Computed values

CsErSiS4 in P212121, at 600 K / r2SCAN+rVV10 / κ$_{ph}$: 0.57 W/(m·K) / κ$_{lat}$ without phonon-isotope scattering: 0.57 W/(m·K) / lattice thermal conductivity including grain-boundary scattering (100 nm grains): 0.52 W/(m·K) / thermal diffusivity α (lattice only): 0.37 mm²/s / isochoric heat capacity Cv: 1.54 MJ/(m³ K) / mode-heat-capacity-weighted average anharmonic linewidth as a percentage of frequency: 4.8
MgSnAsP in Cc, monoclinic, at 300 K / r2SCAN+rVV10 / median phonon MFP for thermal transport: 200 nm / v$_{median}$ of heat-carrying phonons: 2.4 km s⁻¹ / median phonon scattering time for heat-carrying modes: 80 ps
Y$_{2}$NBr$_{2}$Cl in C2/m, monoclinic, at 300 K / r2SCAN+rVV10 / κ-weighted median phonon group velocity for transport along the most conductive direction: 1.9 km s⁻¹ / κ-weighted median phonon lifetime for transport along the most conductive direction: 9.9 ps
Ba$_{2}$SiS$_{4}$ in Pnma, orthorhombic / r2SCAN+rVV10 / percent expansion of the a axis for 1% volume expansion: 0.17 / Δb/b (%) per 1% ΔV/V: 0.29 / per cent change in c-axis length for a unit-cell volume change of 1 per cent: 0.54
LiMnO(AsO$_{4}$) in P$\bar{1}$, triclinic, at 600 K / r2SCAN+U / median phonon MFP for thermal transport: 9.5 nm / v$_{median}$ of heat-carrying phonons: 3.8 km s⁻¹ / median phonon scattering time for heat-carrying modes: 2.6 ps
ordered Hg$_{0.25}$Cd$_{0.75}$O in Pmn2$_{1}$, orthorhombic / DFT (r2SCAN) / rms atomic displacement of mercury per Cartesian direction at 298 K: 0.147 angstrom / rms atomic displacement of cadmium per Cartesian direction at 298 K: 0.125 angstrom / rms atomic displacement of oxygen per Cartesian direction at 298 K: 0.124 angstrom
NbSiO$_{4}$ in I4$_{1}$/amd, tetragonal, at 300 K / DFT (r2SCAN) / κ$_{ph}$: 21 W/(m·K) / κ$_{lat}$ without phonon-isotope scattering: 21 W/(m·K) / lattice thermal conductivity including grain-boundary scattering (100 nm grains): 13 W/(m·K) / thermal diffusivity α (lattice only): 8.3 mm²/s / isochoric heat capacity Cv: 2.57 MJ/(m³ K) / mode-heat-capacity-weighted average anharmonic linewidth as a percentage of frequency: 1.1
CaTi$_{4}$O$_{8}$ in P$\bar{1}$, triclinic / r2SCAN+U / rms vibrational amplitude of O in the a direction at 298 K: 0.073 angstrom / u$_{rms}$(O) along b at 298 K: 0.073 angstrom / rms thermal displacement of O atoms parallel to c at 298 K: 0.087 angstrom